Computed values

r2SCAN+rVV10 with HSE06 band edges gives the interface between Mg(0001) and MgF₂(101) an electron barrier of 2.09 eV.
r2SCAN gives As in place of Si at the interface of WSi2(110) on Si(001) (1.12×10¹⁴ per cm²) (remark: a nearly equal site gives another shift; an idealized interface; this method failed its lab check) an energy relative to the main interface site (in place of Si, in the interior of Si) of 0.76 eV, an energy relative to the main interface site (in place of Si, in the seventh atomic layer of Si) of 0.61 eV, an energy relative to the main interface site (in place of Si, in the third atomic layer of Si) of 0.06 eV, an energy relative to the main interface site (in place of Si, in the second atomic layer of Si) of 0.00 eV, an energy relative to the main interface site (in place of Si, in the first atomic layer of Si) of 0.00 eV and an energy relative to the main interface site (in place of Si, in the interior of WSi2) of 1.45 eV.
r2SCAN with HSE06 band edges gives Hf3Rh5 on AlP(001) (remark: this method failed its lab check) an electron barrier of 0.71 eV and a hole barrier of 1.55 eV.
r2SCAN+rVV10 with HSE06 band edges predicts that TaO₂(110) [P4₂/mnm]/Zn₃Mo₂O₉(10-2) [P2₁/m] (remark: this method failed a lab check: a barrier's change between two metals on one substrate) has an electron barrier of 0.88 eV and a hole barrier of 3.53 eV.
r2SCAN+rVV10 gives AlInP₂(100) [P-4m2] [zincblende (110)]/RuSi(110) [P2₁3] a work of separation of 2.07 J/m², a shortest distance across of 2.15 Å and an interface dipole of -0.62 eV.
r2SCAN+rVV10 predicts that PrCd(100) [Pm-3m]/Si₃N₄(10-10) [P6₃/m] has a shortest distance across of 2.41 Å and an interface dipole of -2.08 eV.
r2SCAN+rVV10 predicts that CuBr(110) [F-43m]/Ge(110) [Fd-3m] has a work of separation of 1.00 J/m², a shortest distance across of 2.28 Å and an interface dipole of 0.01 eV.
r2SCAN+rVV10 gives Fm-3m TiN(100) on Cmc21 BaMgF4(010) (remark: this method failed a lab check: work of separation) a work of separation of 0.71 J/m².
r2SCAN+rVV10 predicts that TaN(11-20) [P-6m2]/AlF₃(01-12) [R-3c] has a shortest distance across of 2.12 Å and an interface dipole of -1.48 eV.
r2SCAN gives a SiGe₃ channel with an amorphous Ta₀.₈Mg₀.₂O₂.₂ dielectric (remark: a learned potential made the glass; this method failed its lab check) an insulator density of 6.544 g/cm³ and an insulator's optical permittivity of 3.766.
r2SCAN+rVV10 predicts that Rb₂TeCl₆(110) [Fm-3m]/CaPtO₃(110) [Cmcm] has a work of separation of 1.17 J/m², a shortest distance across of 1.94 Å and an interface dipole of -0.04 eV.
r2SCAN+rVV10 gives R-3m CaCN2(01-12) on F-43m GaN(110) a work of separation of 1.01 J/m², a shortest distance across of 2.03 Å and an interface dipole of -1.67 eV.